* tetragonal MgCdZn2S4 (#121): r2SCAN calculated density 3.80 g/cm³, energy relative to the most stable decomposition products 23 meV/atom, cohesive energy of the solid 3.27 eV per atom
* MnSe (P63mc): r2SCAN calculated density 4.45 g/cm³, energy relative to the most stable decomposition products -202 meV/atom, cohesive energy of the solid 3.82 eV per atom; vs experiment: MnSe (Fm-3m): density = 5.45 g/cm³, cohesive energy = 680 kJ/mol (heats of formation)
* InSb3Te6 (R3m): HSE06+D3 calculated density 6.93 g/cm³, energy relative to the most stable decomposition products 4 meV/atom
* Ge2Te3 (C2/m): r2SCAN calculated density 4.51 g/cm³, energy relative to the most stable decomposition products 21 meV/atom, cohesive energy of the solid 2.95 eV per atom
* Ni7Cu2 (I4/mmm): r2SCAN calculated density 9.27 g/cm³, energy relative to the most stable decomposition products 14 meV/atom, cohesive energy of the solid 4.47 eV per atom, density of states at the Fermi energy 0.94 per eV per atom
* Sc3SiSe2 (P-3m1): r2SCAN+rVV10 calculated density 4.35 g/cm³, energy relative to the most stable decomposition products 49 meV/atom, cohesive energy of the solid 5.33 eV per atom, density of states at the Fermi energy 0.34 per eV per atom
* ZrGeTe4 (Cmc21): r2SCAN+D4 calculated density 6.14 g/cm³, energy relative to the most stable decomposition products -28 meV/atom
* orthorhombic BaCr2O4 (#59): r2SCAN calculated density 5.40 g/cm³, energy relative to the most stable decomposition products -61 meV/atom, cohesive energy of the solid 5.53 eV per atom; vs experiment: BaCr2O4 (orthorhombic): density = 4.9 g/cm³
* Ti4Ga2CN (P-3m1): r2SCAN calculated density 5.59 g/cm³, energy relative to the most stable decomposition products 1 meV/atom, cohesive energy of the solid 5.69 eV per atom, density of states at the Fermi energy 0.44 per eV per atom
* CaCo2O4 (Pmmn): r2SCAN+U calculated density 4.93 g/cm³, energy relative to the most stable decomposition products -36 meV/atom
* orthorhombic La2PbGe2 (#65): r2SCAN+rVV10 calculated density 7.77 g/cm³, energy relative to the most stable decomposition products 36 meV/atom, cohesive energy of the solid 4.78 eV per atom, density of states at the Fermi energy 0.57 per eV per atom
* tetragonal ScFe4Ga4Al4 (#139): r2SCAN calculated density 5.87 g/cm³, energy relative to the most stable decomposition products 7 meV/atom, cohesive energy of the solid 4.04 eV per atom, density of states at the Fermi energy 0.49 per eV per atom
* monoclinic Cu2Ga2Te3Se (#5): r2SCAN+rVV10 calculated density 5.92 g/cm³, energy relative to the most stable decomposition products 12 meV/atom, cohesive energy of the solid 3.42 eV per atom
* monoclinic Rb5GdMo4O16 (#10): r2SCAN+U calculated density 4.35 g/cm³, energy relative to the most stable decomposition products 2 meV/atom
* tetragonal Ag3Te2 (#113): HSE06 calculated density 7.20 g/cm³, energy relative to the most stable decomposition products 55 meV/atom
* orthorhombic MnCr2O8 (#58): r2SCAN+U calculated density 3.22 g/cm³, energy relative to the most stable decomposition products 26 meV/atom
* trigonal SrAs2O6 (#162): r2SCAN calculated density 4.93 g/cm³, energy relative to the most stable decomposition products -93 meV/atom, cohesive energy of the solid 4.66 eV per atom
* rhombohedral Rh4GaGe3 (#146): r2SCAN+rVV10 calculated density 10.29 g/cm³, energy relative to the most stable decomposition products 51 meV/atom, cohesive energy of the solid 5.38 eV per atom, density of states at the Fermi energy 0.61 per eV per atom
* trigonal ScCrTeO6 (#163): r2SCAN calculated density 5.29 g/cm³, energy relative to the most stable decomposition products 21 meV/atom, cohesive energy of the solid 5.25 eV per atom
* half-Heusler MgCuSb (#216): r2SCAN calculated density 5.89 g/cm³, energy relative to the most stable decomposition products -52 meV/atom, cohesive energy of the solid 3.05 eV per atom, density of states at the Fermi energy 0.11 per eV per atom
* orthorhombic Cd4SeS3 (#31): r2SCAN calculated density 4.95 g/cm³, energy relative to the most stable decomposition products 2 meV/atom, cohesive energy of the solid 2.76 eV per atom
* orthorhombic Ba6BiP3 (#31): r2SCAN+rVV10 calculated density 4.60 g/cm³, energy relative to the most stable decomposition products 34 meV/atom, cohesive energy of the solid 3.86 eV per atom
* Hf3TaAl2C2 (P3m1): r2SCAN calculated density 10.39 g/cm³, energy relative to the most stable decomposition products 38 meV/atom, cohesive energy of the solid 6.91 eV per atom, density of states at the Fermi energy 0.31 per eV per atom
* orthorhombic CuPS (#62): r2SCAN+rVV10 calculated density 4.10 g/cm³, energy relative to the most stable decomposition products 4 meV/atom, cohesive energy of the solid 3.88 eV per atom
* orthorhombic Cd4OS3 (#31): r2SCAN calculated density 5.13 g/cm³, energy relative to the most stable decomposition products 37 meV/atom, cohesive energy of the solid 2.88 eV per atom
* hexagonal V2GeC (#194): r2SCAN calculated density 6.60 g/cm³, energy relative to the most stable decomposition products -20 meV/atom, cohesive energy of the solid 5.75 eV per atom, density of states at the Fermi energy 0.62 per eV per atom; vs experiment: density = 6.49 g/cm³ (theoretical density from lattice parameters)
* cubic La4Sn3 (#220): HSE06 calculated density 6.37 g/cm³, energy relative to the most stable decomposition products -16 meV/atom
* Y5CuS4 (I4/m): HSE06 calculated density 4.94 g/cm³, energy relative to the most stable decomposition products 6 meV/atom
* monoclinic TlSeS (#5): r2SCAN+rVV10 calculated density 6.51 g/cm³, cohesive energy of the solid 2.92 eV per atom
* tetragonal CuGaSnS4 (#82): r2SCAN+rVV10 calculated density 4.19 g/cm³, energy relative to the most stable decomposition products 39 meV/atom, cohesive energy of the solid 3.87 eV per atom
* triclinic Li4Co3Fe3Sb2O16 (#1): r2SCAN+U+rVV10 calculated density 5.08 g/cm³
* tetradymite (Bi2Te2S) (R-3m): r2SCAN+D4 calculated density 7.26 g/cm³, energy relative to the most stable decomposition products -11 meV/atom; vs experiment: density = 7.3 g/cm³ (tetradymite, natural mineral)